First-principles data

C18H16 (C2/c) by r²SCAN+rVV10 shifted to the HSE06 gap -> energy at which direct absorption first reaches 1 per micrometre 3.29 eV, calculated absorption onset relative to the band gap 0.34 eV, energy at which direct absorption first reaches 10 per micrometre 3.30 eV, α_direct at λ = 589 nm 0.00 per μm, photovoltaic efficiency limit of a 0.5 μm film from direct optical transitions 1.7 %
Li2Nb4O11 (C2/m) by r²SCAN+rVV10 shifted to the HSE06 gap -> energy at which direct absorption first reaches 1 per micrometre 4.33 eV, calculated absorption onset relative to the band gap 0.14 eV, energy at which direct absorption first reaches 10 per micrometre 5.09 eV, α_direct at λ = 589 nm 0.00 per μm, photovoltaic efficiency limit of a 0.5 μm film from direct optical transitions 0.0 %
tetragonal NaAlH4 by r²SCAN shifted to the HSE06 gap -> energy at which direct absorption first reaches 1 per micrometre 6.14 eV, calculated absorption onset relative to the band gap 0.34 eV, energy at which direct absorption first reaches 10 per micrometre 6.39 eV, α_direct at λ = 589 nm 0.00 per μm, photovoltaic efficiency limit of a 0.5 μm film from direct optical transitions 0.0 %
BaH2SiP4O14 (P-1) by r²SCAN shifted to the HSE06 gap -> energy at which direct absorption first reaches 1 per micrometre 8.61 eV, calculated absorption onset relative to the band gap 0.74 eV, energy at which direct absorption first reaches 10 per micrometre 9.14 eV, α_direct at λ = 589 nm 0.00 per μm, photovoltaic efficiency limit of a 0.5 μm film from direct optical transitions 0.0 %
Na2Sn(C2O4)2 (C2/c) by r²SCAN shifted to the HSE06 gap -> energy at which direct absorption first reaches 1 per micrometre 4.15 eV, calculated absorption onset relative to the band gap 0.05 eV, energy at which direct absorption first reaches 10 per micrometre 4.52 eV, α_direct at λ = 589 nm 0.00 per μm, photovoltaic efficiency limit of a 0.5 μm film from direct optical transitions 0.0 %
Ba2Zn7F18 (P-1) by r²SCAN shifted to the HSE06 gap -> energy at which direct absorption first reaches 1 per micrometre 7.62 eV, calculated absorption onset relative to the band gap 0.88 eV, energy at which direct absorption first reaches 10 per micrometre 8.43 eV, α_direct at λ = 589 nm 0.00 per μm, photovoltaic efficiency limit of a 0.5 μm film from direct optical transitions 0.0 %
Rb8I3BrCl4 (R-3m) by r²SCAN shifted to the HSE06 gap + spin-orbit coupling -> energy at which direct absorption first reaches 1 per micrometre 4.90 eV, calculated absorption onset relative to the band gap 0.20 eV, energy at which direct absorption first reaches 10 per micrometre 6.02 eV, α_direct at λ = 589 nm 0.00 per μm, photovoltaic efficiency limit of a 0.5 μm film from direct optical transitions 0.0 %
Pb3Al2F12 (P21/c) by r²SCAN shifted to the HSE06 gap -> energy at which direct absorption first reaches 1 per micrometre 6.69 eV, calculated absorption onset relative to the band gap 0.03 eV, energy at which direct absorption first reaches 10 per micrometre 6.89 eV, α_direct at λ = 589 nm 0.00 per μm, photovoltaic efficiency limit of a 0.5 μm film from direct optical transitions 0.0 %
BiCrF6 (R-3) by r²SCAN+U shifted to the HSE06 gap -> energy at which direct absorption first reaches 1 per micrometre 5.28 eV, calculated absorption onset relative to the band gap 0.40 eV, energy at which direct absorption first reaches 10 per micrometre 6.64 eV, α_direct at λ = 589 nm 0.00 per μm, photovoltaic efficiency limit of a 0.5 μm film from direct optical transitions 0.0 %
Li2Ca5F12 (C2/m) by r²SCAN shifted to the HSE06 gap -> energy at which direct absorption first reaches 1 per micrometre 8.78 eV, calculated absorption onset relative to the band gap 0.14 eV, energy at which direct absorption first reaches 10 per micrometre 9.88 eV, α_direct at λ = 589 nm 0.00 per μm, photovoltaic efficiency limit of a 0.5 μm film from direct optical transitions 0.0 %
orthorhombic perovskite MgTiO3 (Pnma) by r²SCAN shifted to the HSE06 gap -> energy at which direct absorption first reaches 1 per micrometre 4.09 eV, calculated absorption onset relative to the band gap 0.10 eV, energy at which direct absorption first reaches 10 per micrometre 4.30 eV, α_direct at λ = 589 nm 0.00 per μm, photovoltaic efficiency limit of a 0.5 μm film from direct optical transitions 0.0 %
Ba2BiFeO5 (Cmc2_1) by r²SCAN+U shifted to the HSE06 gap -> energy at which direct absorption first reaches 1 per micrometre 3.51 eV, calculated absorption onset relative to the band gap 0.15 eV, energy at which direct absorption first reaches 10 per micrometre 3.98 eV, α_direct at λ = 589 nm 0.00 per μm, photovoltaic efficiency limit of a 0.5 μm film from direct optical transitions 1.2 %